Computed values

compound	space group	case	method	remark	result
baddeleyite-type hafnia	-	Si substitutional on Hf neighboring a Nb substitutional on Hf (Si$_{\mathrm{Hf}}$–Nb$_{\mathrm{Hf}}$), charge -2, spin 1/2, about C1 symmetry, nucleus: Si with 3 O at 1.65 to 1.70 Å, part of the defect, 3.71 Å from the atom with the most spin	r2SCAN on HSE06 geometries	may be spin-contaminated; the isotropic part lacks core polarization	²⁹Si isotropic hyperfine coupling constant 1659 MHz; silicon-29 dipolar hyperfine coupling constant (A∥ − A$_{iso}$)/2 59.5 MHz
HfZrO4	Pc	Sc on Hf's site next to interstitial H, polar orthorhombic phase, Hf and Zr in alternate (001) planes, charge -1, spin 1/2, about C1 symmetry, nucleus: Zr with 7 O at 2.04 to 2.29 Å, 3.55 Å from the atom with the most spin	PBEsol on HSE06 geometries	hardly checked against measurements for such a metal; this charge is never the stable one; much of the isotropic part may be the PAW potential's error; the isotropic part is numerically unsure by about 3 MHz; the orbital term is left out, and may be large; the isotropic part lacks core polarization	⁹¹Zr isotropic hyperfine coupling constant -10.6 MHz
conversion of H$_2$O$_2$ + Sn(OH)$_3$(OSnF$_2$(OH)) to SnF$_2$(OH)(OOH) + Sn(OH)$_4$ in water	-	1 mol dm⁻³ in pure water, undissociated forms, no explicit solvent	ωB97M-V/SMD//B3LYP-D4	checked against only a few measurements	Gibbs free energy change for the reaction at 25 °C 15.0 kJ mol⁻¹; electronic energy change of the reaction 35.9 kJ mol⁻¹
•Ga≡As3 defect near the Al$_2$O$_3$/In$_{0.5}$Ga$_{0.5}$As(110) interface	-	1.2 Å into the In0.5Ga0.5As from interface 1, the upper (110) face of In0.5Ga0.5As against Al2O3, total charge 0, reaction: Ga-H → bare Ga + H on a nearby anion	HISS + transition-state theory with a kT/h prefactor	one path at one site in one model; not checked against measurements	log10 k$_f$ (k$_f$ in s⁻¹, ZPE-corrected) at 125 °C -22.2; log10 k$_f$ (k$_f$ in s⁻¹, ZPE-corrected) at 400 °C -7.6; log10 of the backward rate constant in s⁻¹, including ZPE correction, at 125 °C 2.0; log10 of the backward rate constant in s⁻¹, including ZPE correction, at 400 °C 6.7
gaseous SiF2(OSiH3)	-	name: difluoro(siloxo)silicon	G0W0@ωB97X-D3(BJ)//ωB97X-D3(BJ)	not checked against measurements	E$_B$ of occupied level 1 (numbered from the HOMO, degenerate levels grouped) 9.9 eV; E$_B$ of occupied level 2 (numbered from the HOMO, degenerate levels grouped) 12.6 eV; E$_B$ of occupied level 3 (numbered from the HOMO, degenerate levels grouped) 12.8 eV; E$_B$ of occupied level 4 (numbered from the HOMO, degenerate levels grouped) 14.7 eV; E$_B$ of occupied level 5 (numbered from the HOMO, degenerate levels grouped) 14.7 eV; E$_B$ of occupied level 6 (numbered from the HOMO, degenerate levels grouped) 15.8 eV
H/Ge(111) at a coverage of one H on every top-layer Ge atom	-	etch step (*Ge)3GeH + NF2(g) → (*Ge)3Ge• + NHF2(g) (NF2• taking H), cell area 1.25 nm²	transition-state theory on RPBE//r2SCAN+rVV10	r2SCAN+rVV10 missed its lab check on barriers; semilocal DFT tends to lower or remove radicals' barriers	log10(r/s⁻¹) for barrier crossing per vacant site from the gas at 1 Torr and 25 °C -3.4; log10(r/s⁻¹) for barrier crossing per vacant site from the gas at 1 Torr and 250 °C -0.8; log10(r/s⁻¹) for barrier crossing per vacant site from the gas at 1 Torr and 600 °C 0.8
NO adsorbed on C$_6$H$_6$-precovered Mo(110) with 1.7 C$_6$H$_6$ per nm²	-	supercell area of 1.75 nm²	optB88-vdW//rev-vdW-DF2	the same calculation in rev-vdW-DF2 missed its lab check on clean surfaces	E$_{ads}$ (negative if bound) -3.94 eV
GaAlAs2 (P-4m2) with O on 6.25% of the As sites (1.4×10²¹ cm⁻³)	-	ordered alloy, periodic array of neutral dopants, at the undoped r2SCAN lattice, site symmetry mm2, no spin-orbit coupling	LAK on r2SCAN geometries	not checked against measurements; another form is close in energy, and other methods may prefer it	computed average energy above E$_v$ of the dopant-induced gap band in the minority-spin channel 1.74 eV; computed lower edge of the minority-spin impurity band in the gap relative to the VBM 1.29 eV; computed height of the minority-spin in-gap dopant band top above the VB edge 1.89 eV; minority-spin in-gap impurity band filling 0.0 %; fraction of the minority-spin in-gap impurity band localized on O 7 %; weight of the minority-spin in-gap impurity band on the neighbors of O 43 %
SiO$_2$(101) (α-cristobalite, 4.9 single silanols/nm²)	-	band of the rock of CH3 bonded to Si (mixed with the antisymmetric Si-C stretch of CH3 bonded to Si; the 3rd highest in wavenumber of 3 such; one mode per cell) at the reacting site after the step O-H* + SiMe3(OEt) → O-SiMe2(OEt)* + CH4, 1.6 nm² surface cell	DFT-PBEsol	not checked against measurements; the product may have lower forms	I$_{IR}$ per cell (E ⊥ surface) 0.3 km/mol
WCl$_2$F$_4$ + HCl → WCl$_3$F$_3$ + HF (gas-phase protonolysis)	-	-	ωB97X-D3(BJ)	-	bond length r(W–F) (reactant 1, reacting bond) 1.84 Å; Mayer bond index for the W-F bond that reacts in the first reactant 1.09; Hirshfeld charge of W in the first reactant 0.84 e; R_H–Cl (reacting bond in reactant 2) 1.28 Å; MBO of the reacting H–Cl bond in reactant 2 0.99
non-crystalline In–Ga–Zn oxide with [In]:[Ga]:[Zn] = 1:4:1	-	Ga atom (neighbours O at 1.83, 1.83, 1.86 and 1.97 Å; nearest metal Zn at 3.08 Å; 2.37 Å from the defect) at interstitial H (charge +1; as a hydroxyl; nearest metals Ga at 2.4 Å, Ga at 2.4 Å, Ga at 2.7 Å, In at 3.1 Å and Ga at 3.1 Å)	LAK on r2SCAN geometries	such values missed their lab check; a learned potential made the glass	C_Q (e²qQ/h) of ⁷¹Ga 26.1 MHz; quadrupolar asymmetry parameter η$_Q$ 0.29
single B atom inserted into amorphous Ti$_{35}$Si$_{22}$N$_{43}$	-	in one cell, at the highest saddle of the easiest endless path, with nearby atoms Si 1.89, Si 2.00, Ti 2.08, Si 2.12 Å away, without zero-point energy	DFT-r2SCAN	not checked against measurements; for H in metallic glasses such barriers are mostly above the measured ones; a learned potential made the glass	activation energy of permeation per atom, relative to α-rhombohedral B 2.35 eV; E$_a$ for diffusion 2.34 eV
gas-phase abstraction by CH$_3$ from Cu(dmap)2, giving Cu(CH$_3$N(CH$_3$)CH$_2$C(CH$_3$)O)(dmap) and CH$_4$	-	dmap: 1-dimethylamino-2-propoxide	ωB97M-V//ωB97X-D3(BJ)	this method missed its lab check on transition metals' reaction enthalpies	reaction enthalpy ΔH$_r$ (298 K) -168.1 kJ mol⁻¹; Gibbs free energy of reaction at 100 °C and 1 bar -170.8 kJ mol⁻¹; Gibbs free energy of reaction at 200 °C and 1 bar -170.9 kJ mol⁻¹; Gibbs free energy of reaction at 300 °C and 1 bar -170.9 kJ mol⁻¹; Gibbs free energy of reaction at 400 °C and 1 bar -170.7 kJ mol⁻¹
rutile TiO2 with 1 Mg for Ti and 1 O vacancy in 8 formula units	-	lowest arrangement found, (101) film clamped to the lattice of IrO2, space group P1, the ideal rutile cell's axes	r2SCAN+rVV10	not checked against measurements; for one orientation of the dopants; the film keeps a shear from its dopants' order	lattice constant a 4.631 Å; b lattice parameter 4.474 Å; cell length c 2.995 Å
clean InP(110) surface	-	etch step SF4(g) → 2 F (each on 1 In) + SF2 (on 1 P) (SF4 breaking its S-F bond), 1.47 nm² supercell	transition-state theory on HSE06-D3(BJ)//r2SCAN+rVV10	not checked against measurements; the saddle may be that of another motion	log10(rate/s⁻¹) per free site, from the gas at 1 Torr and 600 °C 3.7; lg k from the beginning of the path, k in s⁻¹, at 25 °C 9.2; lg k from the beginning of the path, k in s⁻¹, at 250 °C 10.5; lg k from the beginning of the path, k in s⁻¹, at 600 °C 11.2
phosphorus substituting for silicon with added hydrogen close to the interface between Si$_3$N$_4$ and Si(001)	-	1.2 Å deep in Si, measured from interface 1	DFT-r2SCAN	one site in one model; this method missed its lab check	equilibrium Si-H bond length, charge state 0 1.485 Å; harmonic Si-H stretching-mode wavenumber (q = 0) 2212 cm^-1; Si-H stretching-mode wavenumber including anharmonicity, charge state 0 2149 cm^-1; harmonic Si-D stretching-mode wavenumber in the 0 charge state 1592 cm^-1; anharmonically corrected Si-D stretch wavenumber for charge state 0 1559 cm^-1